Simulation summary

We ran LAK on r²SCAN geometries on an O atom (bonded to 1 In and 2 Zn; 1.58 Å from the defect) at interstitial H (charge -1; as a hydroxyl; nearest metals Ga at 2.4 Å, Zn at 2.5 Å, In at 2.5 Å, Zn at 3.0 Å and In at 3.0 Å) in reduced-density amorphous InGaZnO4 (ρ = 4.75 g cm⁻³) (remark: such values missed their lab check; a learned potential made the glass; it may ionize in a larger cell; metals trap two of the electrons, and in HSE06 such forms are almost never as stable as charge +1) and found that its quadrupole coupling C_Q of ¹⁷O is 3.33 MHz.